Calculated properties

[r2SCAN meta-GGA] Pb1 Se5 Sn4 (110) (I4/mmm, tetragonal), film thickness 12.0 Å: mean nearest-neighbor separation = 2.772 Å, z_max − z_min of the slab's atomic positions = 9.154 Å, shortest interatomic distance = 2.740 Å
[DFT (PBE)] 3R-copper indium oxide (10-10), film thickness 3.9 Å: mean nearest-neighbor separation = 1.880 Å, z_max − z_min of the slab's atomic positions = 3.144 Å, shortest interatomic distance = 1.744 Å